Task: estimate the r2SCAN result for NiAlGe (F-43m).
Answer: V/N 14.6 Å3/atom

Task: estimate the r2SCAN+D4 result for Ta2VO3(AsO4)3 (Cc).
Answer: compression modulus 68 GPa